a free-standing (101) film of 4 cation layers cut from polar orthorhombic (Pca21) HfO2, polar axis c, 1×2 cell, with 1 × (O²⁻ added on the positive face and O²⁻ taken off on the negative face) per 73 Å² cell; r2SCAN+rVV10 (remark: the same calculation in HSE06 missed its lab check; it may have no barrier to the lower form; only metastable; the k-mesh can miss a band edge); ionisation energy I from bulk E_v at the surface with positive bound charge 7.03 eV; IP (bulk VBM, P⁻ surface) 7.05 eV
freestanding ZrO2 membrane with (001) faces and 4 cation layers, derived from the tetragonal P42/nmc polymorph, hkl for a 3.6 × 3.6 × 5.2 Å cell, adsorbate-free, in-plane cell optimized, areas quoted as cleaved; r2SCAN+rVV10 (remark: not checked against measurements; the film left that phase as it relaxed, and what it became depends on the search; the k-mesh can miss a band edge); E_vac − E_VBM averaged over both surfaces 8.40 eV; EA (average of both surfaces) 3.87 eV; theoretical band gap E_g (counting any surface states) 4.5 eV